Calculated properties

fluorite-type CoSi2 (space group Fm-3m), Ni substituting for Co, 1 in 8 by PET-OMat-S (machine-learned potential) → substitution energy E_sub -0.02 eV